First-principles data

At the AMSET without the carriers' screening of phonons (r2SCAN's bands fitted to HSE06's, with spin-orbit coupling) level, Cd4BeIn2Te8 (I-4m2) (temperature: 300, bands: hse06, carriers: electrons, doping: 19) shows a Seebeck coefficient with 10¹⁹ electrons per cm³ at 300 K by AMSET of -163 μV/K, a peak power factor with electrons at 300 K by AMSET of 6.2 μW/(cm K²), a peak power factor with electrons at 300 K by AMSET along the best axis of 6.8 μW/(cm K²), a ratio of the best axis's peak power factor with electrons at 300 K by AMSET to the worst axis's at that doping of 1.4 and a peak figure of merit with electrons at 300 K for an assumed lattice of 0.16.
At the AMSET without the carriers' screening of phonons (r2SCAN's bands fitted to HSE06's, with spin-orbit coupling) level, rhombohedral dibismuth tritelluride shows a Seebeck coefficient with 10¹⁹ electrons per cm³ at 300 K by AMSET of -177 μV/K, a rate at which polar phonons scatter electrons in the pure crystal at 300 K of 33.7 per ps and a share of polar phonons in the pure crystal's scattering of electrons at 300 K of 92 %.
According to AMSET without the carriers' screening of phonons (r2SCAN's bands fitted to HSE06's, with spin-orbit coupling), BiSb3Te6 (Pm) has a Seebeck coefficient with 10¹⁹ electrons per cm³ at 300 K by AMSET of -165 μV/K, a rate at which polar phonons scatter electrons in the pure crystal at 300 K of 23.1 per ps and a share of polar phonons in the pure crystal's scattering of electrons at 300 K of 92 %.